First-principles data

At the DFT-PBEsol level, F randomly substituted for Ir in intermetallic IrAl in Pm-3m, no. 221 (6.1 per 100 lattice sites, or 12% of the Ir sites) (remark: many defects may have changed form on relaxing; not fully relaxed) shows a minimum F–F nearest-neighbor distance of 2.16 angstrom, a d_min(F–Ir) of 2.27 angstrom, a d_min(F–Al) of 1.85 angstrom, a minimum Ir–Ir nearest-neighbor distance of 2.80 angstrom, a d_min(Ir–Al) of 2.44 angstrom and a minimum Al–Al nearest-neighbor distance of 2.66 angstrom.